First-principles data

When Lu4Sb3Se (Pmm2, No. 25) is calculated with AM05 (remark: doubtful: it includes the strain energy of another functional's geometry), the formation energy per atom is -1.12 eV per atom.
When RbY2TlSe4 (P-6m2, No. 187) (under biaxial strain of +2% in the (11-20) plane) is calculated with r2SCANh, the calculated band gap is 2.72 eV.
When cadmium metastannate (R32, No. 155) (R3 atomic arrangement with 75% mixed pairs) is calculated with DFT-LDA (remark: doubtful: it includes the strain energy of another functional's geometry), the E − E(R-3 order, 25% unlike pairs) is 38.38 meV per atom.
When Fe7GaN2 (P4/mmm, No. 123) is calculated with PET-OMat-S (machine-learned potential), the formation energy per atom is -0.12 eV per atom.
When C6Br6 (P21/c, No. 14) (under biaxial strain of +1.5% in the (100) plane) is calculated with r2SCAN+D3(BJ), the reciprocal of the direction-averaged inverse hole effective mass is 2.000 m₀, the E_strained − E_unstrained is 0.444 meV per atom and the half-trace of the in-plane stress tensor (compression negative) is 0.236 GPa.
When Cd3HgS4 (R3m) is calculated with SevenNet-0 (machine-learned potential), the average volume per atom is 26.5 Å³ per atom.
We ran DFT (PBEsol) on Sr4Hg5La (P4/mmm, No. 123) and found that its softest optical mode frequency at q = 0 (negative if unstable) is 26.50 1/cm.
We ran r2SCAN+SOC on HfTiCo2B6 (C2/m, No. 12) (at 10 GPa) and found that its calculated band gap is 0.00 eV.
When Co4Cu (I4/m) is calculated with MACE-MPA-0 (machine-learned potential), the bulk modulus is 178 GPa.
We ran r2SCAN+D3(BJ) on Zr2NbWS8 (Imm2, No. 44) and found that its formation energy per atom is -1.34 eV per atom.
We ran MS1 on MgCdS2 (P3m1, No. 156) ((10-10)-plane biaxial strain: +2%, cell clamped out of plane) and found that its reciprocal of the direction-averaged inverse hole effective mass is 0.605 m₀, its E_strained − E_unstrained is 6.981 meV per atom and its half-trace of the in-plane stress tensor (compression negative) is 2.447 GPa.
When Ga3AlAs4 (Cm, No. 8) is calculated with DFT (r2SCAN), the ρ_calc is 4.875 g cm⁻³, the mean distance to the closest neighbouring atom is 2.452 Å, the a-axis lattice constant is 14.89 Å, the b is 4.000 Å, the c lattice constant is 6.923 Å and the lattice parameter β (conventional cell) is 117.7 degrees.
When LuIrSi3 (I4mm, No. 107) is calculated with PBEsol+SOC, the average DOS within approximately ±0.2 eV of the Fermi level is 0.267 states/eV per atom.
When Co3Ni2Cu2 (R3m) (at 9 GPa) is calculated with DFT (r2SCAN), the a-axis lattice constant is 2.443 Å, the c lattice constant is 42.45 Å, the ρ_calc is 9.565 g cm⁻³, the mean distance to the closest neighbouring atom is 2.427 Å, the min. Cu–1NN distance is 2.443 Å and the largest Cu–ligand distance in the first coordination shell is 2.515 Å.
When Ca2Au2GaSn3 (Cm, No. 8) (at 0.5 GPa) is calculated with SG4 (remark: doubtful: the result may owe much to the strain of another method's geometry), the average DOS within approximately ±0.2 eV of the Fermi level is 0.317 states/eV per atom.
When Ag2Bi2O2SSe (P4mm) is calculated with DFT-LDA, the electron effective mass m* is 0.20 m₀.
We ran hybrid DFT (HSE06) on Ta4Ru (I4/m, No. 87) and found that its softest optical mode frequency at q = 0 (negative if unstable) is 133.1 1/cm.
We ran DFT (r2SCAN) on Mn3Ni7 (C2/m, No. 12) (remark: not the ground state) and found that its average DOS within approximately ±0.2 eV of the Fermi level is 0.494 states/eV per atom, its spin polarization near EF is -34.66 % and its highest spin magnetic moment among all atomic sites is 3.663 μ_B.
When Ta2NbMo3 (P4/mmm, No. 123) is calculated with DFT (r2SCAN), the average volume per atom is 16.7 Å³ per atom.
We ran DFT (PBEsol) on VMo2O8 (P-3m1, No. 164) and found that its ρ_calc is 3.705 g cm⁻³, its mean distance to the closest neighbouring atom is 1.770 Å, its a-axis lattice constant is 5.565 Å, its c lattice constant is 6.197 Å and its mean distance between the vanadium site and the 6 closest atoms is 1.881 Å.
We ran DFT (r2SCAN) on Cu3AuS2 (R32, No. 155) (+4.5% axial strain along [0001] at fixed cross-section) and found that its electron effective mass m* is 0.65 m₀.
When Ta4C3P (R-3m) is calculated with DFT (PBEsol), the formation energy per atom is -0.66 eV per atom.
We ran DFT (r2SCAN) on CaLa2RhO6 (R-3, No. 148) (under biaxial strain of -1.5% in the (0001) plane) and found that its average volume per atom is 13.4 Å³ per atom.
We ran SevenNet-0 (machine-learned potential) on CdMg3S2Te2 (R3m, No. 160) (remark: without LO-TO splitting) and found that its ω_max(Γ) is 346 1/cm.